Simulation summary

Crystal  Space group  Case  Method  Remark  Result
Ca6MnN5  P63/mcm  at T = 300 K  r2SCAN meta-GGA  -  lattice thermal conductivity (kL) 5.1 W/mK; monoisotopic lattice thermal conductivity 5.2 W/mK; κph with boundary scattering for 100 nm grains 3.6 W/mK; lattice thermal diffusivity 2.5 mm²/s; constant-volume heat capacity 2.03 MJ/(m³ K); heat-capacity-weighted anharmonic linewidth-to-frequency ratio in percent 2.1
Er2Be2GeO7  P-421m  at 300 K  r2SCAN meta-GGA  -  lattice thermal conductivity (kL) 4.5 W/mK; monoisotopic lattice thermal conductivity 4.5 W/mK; κph with boundary scattering for 100 nm grains 2.7 W/mK; lattice thermal diffusivity 1.7 mm²/s; constant-volume heat capacity 2.65 MJ/(m³ K); heat-capacity-weighted anharmonic linewidth-to-frequency ratio in percent 2.5
BaCaMgSbAs  Cmc21  at 300 K  r2SCAN+rVV10  -  lattice thermal conductivity (kL) 2.1 W/mK; monoisotopic lattice thermal conductivity 2.1 W/mK; κph with boundary scattering for 100 nm grains 1.5 W/mK; lattice thermal diffusivity 1.6 mm²/s; constant-volume heat capacity 1.30 MJ/(m³ K); heat-capacity-weighted anharmonic linewidth-to-frequency ratio in percent 1.5
CaGaO(BO3)  Ccc2  at T = 600 K  r2SCAN meta-GGA  -  lattice thermal conductivity (kL) 1.9 W/mK; monoisotopic lattice thermal conductivity 1.9 W/mK; κph with boundary scattering for 100 nm grains 1.7 W/mK; lattice thermal diffusivity 0.72 mm²/s; constant-volume heat capacity 2.68 MJ/(m³ K); heat-capacity-weighted anharmonic linewidth-to-frequency ratio in percent 5.6
Y4O4S3  Amm2  at T = 300 K  r2SCAN meta-GGA  -  lattice thermal conductivity (κl) along [100] 7.7 W/mK; lattice contribution to the b-axis thermal conductivity 9.5 W/mK; lattice thermal conductivity along the c axis 3.8 W/mK
alpha-CdP2  -  at T = 600 K  r2SCAN meta-GGA  -  lattice thermal conductivity (kL) 4.2 W/mK; monoisotopic lattice thermal conductivity 4.2 W/mK; κph with boundary scattering for 100 nm grains 1.8 W/mK; lattice thermal diffusivity 2.4 mm²/s; constant-volume heat capacity 1.71 MJ/(m³ K); heat-capacity-weighted anharmonic linewidth-to-frequency ratio in percent 2.5
YMgAlS4  Imma  at T = 600 K  r2SCAN meta-GGA  -  lattice thermal conductivity (κl) along [100] 3.2 W/mK; lattice contribution to the b-axis thermal conductivity 3.5 W/mK; lattice thermal conductivity along the c axis 2.9 W/mK
CuIn5Se8  P-42m  at T = 600 K  r2SCAN+rVV10  -  lattice thermal conductivity (κl) along [100] 1.6 W/mK; lattice contribution to the b-axis thermal conductivity 1.6 W/mK; lattice thermal conductivity along the c axis 1.3 W/mK
CsMn4Cl9  I41/a  at 300 K  r2SCAN+U+rVV10  -  lattice thermal conductivity (kL) 0.74 W/mK; monoisotopic lattice thermal conductivity 0.75 W/mK; κph with boundary scattering for 100 nm grains 0.64 W/mK; lattice thermal diffusivity 0.47 mm²/s; constant-volume heat capacity 1.59 MJ/(m³ K); heat-capacity-weighted anharmonic linewidth-to-frequency ratio in percent 5.2
Y4C7  P21/c  at T = 300 K  r2SCAN meta-GGA  -  lattice thermal conductivity (kL) 5.0 W/mK; monoisotopic lattice thermal conductivity 5.0 W/mK; κph with boundary scattering for 100 nm grains 3.3 W/mK; lattice thermal diffusivity 2.4 mm²/s; constant-volume heat capacity 2.06 MJ/(m³ K); heat-capacity-weighted anharmonic linewidth-to-frequency ratio in percent 1.4
GaF3  Cmcm  at 600 K  r2SCAN meta-GGA  -  lattice thermal conductivity (κl) along [100] 2.9 W/mK; lattice contribution to the b-axis thermal conductivity 2.6 W/mK; lattice thermal conductivity along the c axis 3.5 W/mK
HfTi2Ni3PdAs4  Pm  at T = 600 K  r2SCAN meta-GGA  metallic, and in good metals electrons carry most of the heat; the lattice part leaves out scattering by electrons, so may be too high  lattice thermal conductivity (kL) 2.2 W/mK; monoisotopic lattice thermal conductivity 2.2 W/mK; κph with boundary scattering for 100 nm grains 1.7 W/mK; lattice thermal diffusivity 0.85 mm²/s; constant-volume heat capacity 2.62 MJ/(m³ K); heat-capacity-weighted anharmonic linewidth-to-frequency ratio in percent 2.8